Calculated properties

Formula  Space group  System  Functional  Remark  Result  experiment
HfSeTe  P3m1, trigonal  -  DFT-LDA  doubtful: it includes the strain energy of another functional's geometry  E_f -1.07 eV atom⁻¹  -
Zn2SiGeAs4  I-4, tetragonal  -  DFT (PBE)  -  direction-averaged hole mass mh (harmonic mean) 0.077 m_0; arithmetic mean of the Voigt and Reuss shear moduli 39.77 GPa; Young's modulus (Voigt–Reuss–Hill average) 98.80 GPa; highest zone-center phonon frequency of the computed cell 367.1 1/cm; mixing enthalpy with respect to I-42d ZnGeAs2 and I-42d ZnSiAs2 0.223 meV/atom; Voigt-Reuss-Hill Poisson ratio ν_VRH 0.242  -
InGaAsSb  R3m  (11-20) surface, 4.4 Å film  SevenNet-0 (machine-learned potential)  -  E_surf 0.32 J m-2  -
tungsten(VI) oxide  Pm-3m, cubic  neutral oxygen vacancy defect, O-rich case, periodic cell with 32 atoms  DFT (PBEsol)  doubtful: it includes the strain energy of another functional's geometry  formation energy 3.33 eV  -
RuCuAl4  P4/mmm, tetragonal  -  DFT (PBEsol)  -  unit-cell edge length a 4.271 angstrom; lattice parameter c 5.391 angstrom  -
Nb4Ta2C3  C2/m  (110) surface, 9.2 Å film  DFT (PBE)  -  density of states within about 0.2 eV of the Fermi energy 0.593 states/eV per atom  -
Hf2VS6  C2/m  -  PBE+D3(BJ)  -  density of states within about 0.2 eV of the Fermi energy 0.477 states/eV per atom; DOS spin polarization near EF 94.12 %; highest spin moment of any atom 0.981 Bohr magnetons  -
Cs3Rb3Cl3IBr2  Cmm2, orthorhombic  -  DFT (PBE)  doubtful: it includes the strain energy of another functional's geometry  E_f -1.80 eV atom⁻¹  -
MoSTe  P3m1, trigonal  neutral molybdenum-on-tellurium antisite (site 2 of 4), relative to the pure elements, supercell of 36 atoms  rev-vdW-DF2  -  formation energy 3.50 eV  -
CdHgS2(11-20) slab  P3m1, trigonal  4.2-Å-thick slab  HSE06 hybrid DFT  -  calculated bandgap energy 2.85 eV  -
Lu4Ag2LiCuS8  Cm, monoclinic  -  DFT (PBEsol)  -  calculated density 6.319 g/cc; ⟨dNN⟩ 2.424 angstrom; unit-cell edge length a 12.64 angstrom; b 7.711 angstrom; lattice parameter c 9.204 angstrom; β (conventional cell) 133.3 deg  -
germanium-I  -  neutral single vacancy, relative to the pure elements, supercell of 32 atoms  DFT (PBE)  doubtful: it includes the strain energy of another functional's geometry  formation energy 2.07 eV  Ge (Fd-3m): vacancy formation energy 192.9 kJ/mol
MoCo2B4(100) slab  Immm, orthorhombic  7.6-Å-thick slab  r2SCAN meta-GGA  -  vacuum work function 5.24 eV  -
GeSiO4  Cmmm  (010) surface, 9.3 Å film  PBE0@PBE  -  ionization potential 9.31 eV  -
HgGeSe2  Pmn2_1, orthorhombic  -  DFT (PBE)  doubtful: it relaxed to a cell whose proportions differ from the given one's by over 8%  incompressibility 22 GPa  -
HfWO4(100) slab  Pmn2_1, orthorhombic  4.5-Å-thick slab  r2SCAN meta-GGA  -  CBM depth below vacuum 2.51 eV  -
orthorhombic nickel germanide(010) slab  -  5.1-Å-thick slab  PET-OMat-S (machine-learned potential)  -  E_surf 1.33 J m-2  -
TiCrSb2  P-3m1  (11-20) surface, 6.1 Å film  DFT (PBEsol)  -  ⟨dNN⟩ 2.682 angstrom; geometric slab thickness excluding atomic radii 4.040 angstrom; shortest interatomic distance 2.656 angstrom  -
θ-Al2O3  C2/m  (110) surface, 5.7 Å film  PBE0@PBE  -  ionization potential 8.89 eV  -
BaFe2PAs  I4mm  (100) surface, 3.8 Å film  DFT-LDA  -  vacuum work function 4.53 eV  -
Au  Im-3m  (110) surface, 6.9 Å film  r2SCAN meta-GGA  -  density of states within about 0.2 eV of the Fermi energy 0.274 states/eV per atom  -
Ga3P2As(100) slab  I-4m2, tetragonal  3.9-Å-thick slab  DFT-LDA  -  ionization potential 5.45 eV  -
cubic potassium hexafluorochromate(IV)  Fm-3m, cubic  -  MACE-MPA-0 (machine-learned potential)  -  volume 17.6 Å^3/atom  -
Ti  Fm-3m  (001) surface, 10.3 Å film  PW91  doubtful: it includes the strain energy of another functional's geometry  E_surf 1.57 J m-2  Ti (phase not stated): mean surface energy 1.69 J/m² (at melting point)